First-principles data

strontium platinum zinc antimonide Sr₂Pt₃ZnSb₄ (P-4m2) by PET-OMat-S (machine-learned potential) => atomic volume 24.2 Å³ per atom
barium calcium silver oxide BaCa₂Ag₃O₆ (C2/m) by DFT (PBEsol) => formation enthalpy -1.51 eV/atom
lanthanum cesium selenide LaCsSe₂ (R-3m) by PET-OMat-S (machine-learned potential) => G_Hill 17.91 GPa, Young's modulus E in the Hill approximation 44.94 GPa, elastic stiffness c11 57.74 GPa, elastic stiffness c12 18.19 GPa, elastic stiffness c13 17.46 GPa, elastic stiffness c33 52.89 GPa
C₆H₈N₂ (P2₁/c), at 3 GPa by PET-MAD-S 1.6+D3(BJ) (machine-learned potential) => softest optical mode frequency at q = 0 (negative if unstable) 90.41 1/cm